Calculated properties

r2SCAN meta-GGA run on Zr at the Σ13 (314̄0) symmetric tilt grain boundary about [0001] in hcp Ru, substitutional at the most open Ru site, one solute per 0.83 nm² (remark: this method missed its lab check) finished: impurity segregation energy with respect to the substitutional position in bulk Ru (negative = attractive) = -1.81 eV